formula & space group & case & method & result \\
\hline
Ca3Fe2O5I2 & I4/mmm, #139 & - & DFT-r2SCAN & total magnetic moment per atom 0.8 μB per atom \\
Pd6CoAl2 & Fmmm, #69 & -1% biaxial strain in the (001) plane & PET-OMat-S (machine-learned potential) & volume 14 Å^3/atom \\
LaY2RhPd2Al3 & Amm2, #38 & - & r2SCAN+rVV10 & theoretical band gap 0.0 eV \\
Nb5MoPt4 & P4/mmm & - & SCAN & average DOS within approximately ±0.2 eV of the Fermi level 0.894 states/eV per atom \\
Ba2RuFeO6 & Fm-3m, #225 & +0.75% uniaxial strain along [111] & DFT-r2SCAN & maximum site-projected spin moment 4.036 Bohr magnetons; E(ε) − E(0) 0.484 meV/atom; uniaxial stress σ (positive in tension) 1.884 GPa \\
Cd2SeTe & P-4m2, #115 & +1% uniaxial strain along [100] & DFT (LDA) & volume 31 Å^3/atom \\
Ta2NbWCo8 & P-4m2, #115 & - & DFT-PBEsol & volume 12 Å^3/atom \\
C2H3AuClN & P21/m & at 0.5 GPa & HSE06+D3 & electron band mass 1.05 m_e \\